Calculated properties

monoclinic AuNO2F6 [P2/m], pressurized to 1.5 GPa | PBEsol+D3(BJ) | calculated E_gap: 1.44 eV
rhombohedral Zr2CO [R-3m] | SevenNet-0 (machine-learned potential) | cell volume per atom: 12.7 Å³/atom
monoclinic Mo3Cu [P2/m] | PBEsol | frequency of the lowest Γ-point optical mode (negative values denote imaginary frequencies): 55.53 cm-1
rhombohedral NaNiCl3 [R-3] | HISS | frequency of the lowest Γ-point optical mode (negative values denote imaginary frequencies): 105.6 cm-1
trigonal Ru3Rh2Pt [P3m1] | SevenNet-l3i5 (machine-learned potential) | frequency of the lowest Γ-point optical mode (negative values denote imaginary frequencies): 48.06 cm-1
tetragonal ZrVAg [P4/nmm], pressurized to 7.5 GPa | r²SCAN-L | DOS near E_F (about ±0.2 eV): 0.804 states/eV per atom
rhombohedral CdInAsS [R3m] | r2SCAN | calculated direct band gap: 0.528 eV
hexagonal LaLuO3 [P-6m2] | PBEsol | elastic stiffness coefficient c13: 52.82 GPa | elastic stiffness coefficient c33: 333.6 GPa | elastic stiffness coefficient c44: 31.52 GPa | Poisson's ratio (Voigt–Reuss–Hill average): 0.341 | longitudinal sound velocity v_l (polycrystalline): 5.150 km s⁻¹ | shear sound speed (polycrystalline): 2.530 km s⁻¹
Pb4SeTe3 [Cmmm] | PBEsol | cell volume per atom: 32.2 Å³/atom
rhombohedral Pb2SeBr2 [R-3m] | rVV10 | orientationally averaged effective hole mass (harmonic average): 0.479 m_e | Hill-averaged shear modulus G_H: 12.11 GPa | Hill-averaged Young's modulus: 31.34 GPa | elastic stiffness coefficient c11: 48.96 GPa | elastic stiffness coefficient c12: 16.15 GPa
cubic SrLaZnIn [F-43m], lattice parameters set to CaLaZnIn values | MS-PBEl | DOS near E_F (about ±0.2 eV): 0.645 states/eV per atom | mean Fermi speed: 3.406 10⁵ m/s
orthorhombic ordered In0.5Ga0.5As0.25Sb0.75 [Pmm2] | r2SCAN | cell volume per atom: 30.3 Å³/atom